Calculated properties

Cl solute at the Σ7(21-30)[0001] STGB in hcp Ru, area per solute atom of 0.61 nm² by DFT-r2SCAN (remark: this method missed its lab check) => lowest segregation energy, referenced to a substitutional site in bulk Ru (negative values favour segregation) -2.16 eV
second transition state in the aqueous cleavage of the In-O bond of [In(OH)3-OSi(OH)3]⁻ (a cluster model of a silicate of In) by HF2⁻, 3 further explicit waters, etchant at 1 mol/L, a path on which the metal first binds the new group; at this point: In-F forms by ωB97M-V/SMD//B3LYP-D4 (remark: continuum solvation is poor at so high a charge) => Wiberg bond index of the In–O bond to the leaving group 0.43, intrinsic atomic orbital partial charge on the central indium atom 1.54 e, IAO atomic charge on the departing O atom -1.05 e, In-F Wiberg bond order (forming bond) 0.09
the gas-phase dissociative ionization e⁻ + SnCl4(NH3) → SnCl3(NH3) + Cl⁺ + 2 e⁻ by B2GP-PLYP-D3(BJ)//ωB97X-D3(BJ) (remark: not checked against measurements) => thermochemical threshold at 0 K 16.23 eV
amorphous Al2O3 film surface with an areal OH density of 7.2/nm², trimethylgallium adsorbed on a full inhibitor layer of (dimethylamino)trimethylsilane (bound by SiMe3(NMe2) + H* → SiC3H9* + C2H7N; 2.7 per nm²), surface cell area 1.11 nm² by ωB97M-V//r2SCAN+rVV10 (remark: not checked against measurements; one patch of a glass that a learned potential made; the slab has a lower form) => E_ads of the molecule (negative = bound) -0.64 eV
gaseous CClI3⁻, doublet, anion of: chlorotriiodomethane by ωB97X-D3(BJ) => charge on the C atom from Hirshfeld population analysis (HPA) -0.16 e, charge on the Cl atom from Hirshfeld population analysis (HPA) -0.10 e, lowest net atomic charge on I from Hirshfeld population analysis -0.50 e, maximum I partial atomic charge (Hirshfeld) -0.12 e, Hirshfeld spin population ρ_spin(C) 0.34, Hirshfeld spin population ρ_spin(Cl) 0.06
antipolar orthorhombic (Pbca) HfO2 with Lu on 12.5% of the cation sites and Ta on 12.5% of the cation sites, stress-free, one quasi-random Hf24Lu4Ta4O64 cell by HSE06 on r2SCAN+rVV10 geometries (remark: not checked against measurements) => highest occupied electronic level measured from that of the polar Pca2_1 structure, with energies lined up at the anions -0.06 eV, conduction-band-minimum shift from the polar Pca21 phase's value, anion-aligned -0.14 eV
Al–F bond cleavage in adsorbed Al(CH3CH(CH2)CH3)F to give adsorbed Al(CH3CH(CH2)CH3) and F on Al/Ir-terminated IrAl(110) by optB88-vdW//rev-vdW-DF2 (remark: the same calculation in rev-vdW-DF2 missed its lab check) => activation energy from the adsorbed reactant 0.85 eV
amorphous form of InGaZnO4, O atom (bonded to 2 In and 1 Ga; 2.73 Å from the defect) at an O vacancy holding one H (charge -1; as H on metal; the missing O was bonded to 1 In, 2 Ga and 1 Zn; nearest metals Ga at 1.8 Å, Ga at 2.1 Å, In at 2.3 Å, Zn at 2.4 Å and In at 3.7 Å) by DFT-r2SCAN (remark: not checked against measurements; a learned potential made the glass; metals trap two of the electrons, and in HSE06 such forms are almost never as stable as charge +1; without the cell's charged background, about 0.2 eV higher per unit of positive charge; with the core hole its sign may differ) => initial-state O 1s core-level binding energy shift relative to the O average in the defect-free film -0.50 eV, O 1s binding energy shift in the initial-state approximation, relative to the same atom without the defect -0.35 eV
bare W(110), reaction HfCl4 → HfCl3* + Cl* at a full inhibitor layer of 1,2,4-triazole (bound by triazole → C2H3N3*; 2.7 per nm²), less one molecule per cell,, 1.48 nm² cell by rev-vdW-DF2//r2SCAN+rVV10 (remark: not checked against measurements) => adsorbed-product state energy with respect to the isolated reactants -2.90 eV
Si in Fd-3m, ordered Se-for-Si substitution (1 per 16 Si sites), charge-neutral Si15Se cell with F-43m symmetry, sheared on the (111) plane in the [11-2] direction, remaining stresses relaxed to zero by DFT-r2SCAN (remark: on a k-mesh that may miss the band edges) => calculated E_g at a shear strain of 17.5% (highest filled to lowest empty state, 0 if the solute contributes carriers) 0.00 eV, calculated E_g at a shear strain of 21% (highest filled to lowest empty state, 0 if the solute contributes carriers) 0.00 eV, calculated E_g at a shear strain of 24.5% (highest filled to lowest empty state, 0 if the solute contributes carriers) 0.00 eV, calculated E_g at a shear strain of 28% (highest filled to lowest empty state, 0 if the solute contributes carriers) 0.00 eV, calculated E_g at a shear strain of 31.5% (highest filled to lowest empty state, 0 if the solute contributes carriers) 0.00 eV, calculated E_g at a shear strain of 35% (highest filled to lowest empty state, 0 if the solute contributes carriers) 0.00 eV
Cl* on Rh(111) with 6.0 pre-adsorbed I* per nm², supercell area of 1.01 nm² by rev-vdW-DF2 (remark: this method missed its lab check on clean surfaces) => surface binding energy of the adsorbate, E_b (negative if bound) -3.02 eV, coverage-induced change in adsorption energy from the clean surface (positive if weaker) 0.59 eV
Hf1 O4 Zr1 in Pc, W dopant on a Hf site (W_{Hf}), total magnetic moment 1 μB for q = -3 and 0 μB for q = -4 by DD-r2SCAN (remark: the host also self-traps holes; such values missed their lab check) => PL FWHM (0 K, hole capture, initial charge -4) 0.41 eV
amorphous In-Ga-Zn oxide (In:Ga:Zn = 4:2:3), O atom (bonded to 1 Ga and 2 Zn; to 1 In, 1 Ga and 2 Zn without the defect; 2.74 Å from the defect) at an O vacancy (charge +2; the missing O was bonded to 1 In, 1 Ga and 2 Zn; nearest metals Zn at 2.3 Å, Zn at 2.3 Å, Ga at 2.9 Å, Ga at 3.2 Å and In at 3.7 Å) by DFT-r2SCAN (remark: such values missed their lab check; a learned potential made the glass; includes a lasting rearrangement of the glass) => ¹⁷O quadrupole coupling constant (C_Q) 4.86 MHz, EFG tensor asymmetry 0.88
I-loss channel forming IrI3⁻ in DEA to gaseous IrI4 by PBE0-D3(BJ)//ωB97X-D3(BJ) (remark: not checked against measurements; a ground state's spin is unsure) => thermochemical threshold at 0 K -1.50 eV
amorphous In-Ga oxide (In:Ga = 3:1), O atom (bonded to 3 In and 1 Ga; 3.02 Å from the defect) at an O vacancy holding one H (charge +1; as H on metal; the missing O was bonded to 3 In and 1 Ga; nearest metals In at 2.1 Å, In at 2.4 Å, In at 2.5 Å, Ga at 3.2 Å and Ga at 3.4 Å) by DFT-r2SCAN (remark: such values missed their lab check; a learned potential made the glass; includes a lasting rearrangement of the glass) => ¹⁷O quadrupole coupling constant (C_Q) -2.92 MHz, EFG tensor asymmetry 0.71
oxygen vacancy near the a-HfO2/a-In3GaZn2O8 interface, 2.0 Å into the amorphous In3GaZn2O8 from interface 2, total charge +1, reaction: H in the O vacancy → the vacancy + H on a nearby anion by r2SCAN + transition-state theory with a kT/h prefactor (remark: one path at one site in one model; may include a change elsewhere in the stack; an end point may not be fully relaxed; not checked against measurements) => log10 k_f (k_f in s⁻¹, ZPE-corrected) at 125 °C -3.5, log10 k_f (k_f in s⁻¹, ZPE-corrected) at 400 °C 3.4, log10 of the reverse-reaction rate per second with zero-point vibrational energy correction, 125 °C 0.1, log10 of the reverse-reaction rate per second with zero-point vibrational energy correction, 400 °C 5.5
amorphous SiO2 with 4.1 OH per nm², reaction [C2H3O2]* + Hf(NMe2)4 → NMe2* + [C2H3O2]Hf(NMe2)3 (Hf(NMe2)4 = tetrakis(dimethylamido)hafnium) at a full inhibitor layer of acetic acid (bound by AcOH + OH* → C2H3O2* + H2O; 3.4 per nm²), less one molecule per cell,, 1.45 nm² cell by HSE06-D3(BJ)//r2SCAN+rVV10 (remark: not checked against measurements; an unconfirmed saddle; one patch of a glass that a learned potential made; the slab has a lower form) => energy of the transition state with respect to the separated reactants -0.49 eV, surface reaction barrier starting from the adsorbed state 0.40 eV
the aqueous oxidation of the Si-H bond of SiH(GeH3)2-H (a cluster model of SiGe) by H2O2, 3 further explicit waters, etchant at 1 mol/L, multistep oxidation by LC-ωPBE-D3(BJ)/SMD//B3LYP-D4 (remark: this method missed its lab check) => ΔG‡ at 25 °C (maximum rise in G from the reactants or any prior minimum) 166.0 kJ mol⁻¹, log10(k_Eyring/s⁻¹) per bond at 25 °C with 1 mol/L etchant -16.3
wurtzite ZnO, Bi dopant on a Zn site (Bi_{Zn}), +1 charge state, 1 × 10²⁰ defects per cm³, excluding scattering by free carriers, isotropic average by PBEsol (partly with r2SCAN force constants) + T-matrix and Boltzmann transport (remark: the same calculation in r2SCAN missed its lab check on dopants that give free carriers; the defect's scattering is probably a little low) => drop in κ_lat at T = 300 K 50 %, additional thermal resistivity at 300 K 22 m K/kW
cleavage of iodine from surface-bound AlHI2, with AlHI and I both staying adsorbed, on Al3Ta(110) terminated by aluminum by harmonic transition-state theory on optB88-vdW//rev-vdW-DF2 (remark: the same calculation in rev-vdW-DF2 missed its lab check on barriers) => log10 of the rate constant of the forward reaction in s⁻¹ at 200 °C 7.2, log10 of the rate constant of the forward reaction in s⁻¹ at 300 °C 8.1, log10 of the rate constant of the forward reaction in s⁻¹ at 400 °C 8.8, log10 of the backward rate constant in site⁻¹ s⁻¹ at 300 °C and unit coverages 12.0, log10 of the fraction of gas-phase collisions with the surface that lead to reaction at 300 °C 0.0
the reaction CHOH* → HCO* + H* on Ni(111) by rev-vdW-DF2 (remark: not checked against measurements) => reaction energy relative to isolated adsorbed species, without coadsorbate interactions -0.49 eV
GaAs in F-43m, Fe on Ga's site at the Ga core of the 30° Shockley partial, Burgers vector 1/6⟨112⟩, line along ⟨110⟩, glide plane (111), core structure: glide set, with its core atoms paired along the line, one defect per 16.0 Å of line by DFT-r2SCAN (remark: not checked against measurements; includes the potential of a charged line, which depends on the cell) => charge transition level ε(+1/0) at the dislocation core, relative to the bulk VBM 0.40 eV, charge transition level ε(0/-1) at the dislocation core, relative to the bulk VBM 0.52 eV
solid Al(C7H9N)Cl3 (C7H9N has SMILES Cc1cncc(C)c1), molecular crystal, space group P-1, 2 formula units per primitive cell, hypothetical packing copied from the Ga analogue by r2SCAN+rVV10//rev-vdW-DF2 (remark: the same calculation in rev-vdW-DF2 missed its lab check on differences between like compounds; melting and decomposition are ignored; a very soft mode may overstate the entropy and pressure) => log10 VP (Pa, 25 °C) -4.0, log10 VP (Pa, 100 °C) 0.2, log10 VP (Pa, 150 °C) 2.1, log10 VP (Pa, 200 °C) 3.6, T_subl at p_sat = 1 Torr 424 K
the reaction Mo(N(CH3)2)4(NH)* → Mo(HN(CH3)2)(N(CH3)2)3N* on Mo/N-terminated β-Mo2N(001) by rev-vdW-DF2 (remark: this method missed its lab check) => activation energy from the adsorbed reactant 1.50 eV